DFT results

Task: estimate the r2SCAN result for diffusion of the interstitial C along the Σ11 (113)[1-10] symmetric tilt grain boundary in fluorite NiSi2 (remark: not checked against measurements; some host atoms leave their sites in the lowest form).
Answer: ΔE_seg (reference: same defect in bulk NiSi2, negative = segregation favored) -2.18 eV